Ca3Ni6Cu2Al [C2/m], neutral Ca vacancy (16-fold site), 36-atom cell, from the pure elements by PET-MAD-S 1.6 (machine-learned potential) -> defect formation energy 2.3 eV
CeCuOTe [P4/nmm], (100) surface, 8.1 Å film by PBEsol -> surface energy per unit area 0.7 J m-2
Mo2NiRh [I4/mmm, No. 139], (100) facet, 3.7 Å film by MACE-MPA-0 (machine-learned potential) -> surface energy per unit area 2.4 J m-2
SrCa2Zn2 [P4/mbm] by HISS -> average DOS within approximately ±0.4 eV of the Fermi level 0.591 states/eV per atom
Al3As3In2P2 [Imm2, No. 44], (100) facet, 4.1 Å film by HSE06 -> calculated band-gap energy 2.3 eV
Cl2CuFRb [I4/mcm, No. 140], (100) facet, 7.3 Å film by LDA -> vacuum work function 6.5 eV
FeO3Pb [R-3, No. 148], two-dimensional structure, 1 layer by TASK -> average DOS within approximately ±0.2 eV of the Fermi level 0.210 states/eV per atom, DOS spin polarization near EF 100 %, maximum local spin moment 3.695 μ_B
As3GaIn2 [Pm, No. 6], substitutional Sn on the As site (site 3 of 6), 1 in 12 by r2SCAN+SOC -> calculated HOMO-LUMO gap 0.000 eV
mercury(II) telluride [F-43m, No. 216], substitutional Co on the Hg site, 1 in 16 by r²SCAN -> energy of substitution 0.4 eV
As4La2Zn [P-4m2, No. 115] by r²SCAN -> average DOS within approximately ±0.4 eV of the Fermi level 0.237 states/eV per atom
beryllium telluride [R-3m, No. 166] by r2SCAN+D3(BJ) -> unit-cell edge length a 3.943 Å, unit cell dimension c 20.82 Å
Ag6AlIn [R-3, No. 148], (11-20) facet, 7.6 Å film by HSE06 -> calculated band-gap energy 0.0 eV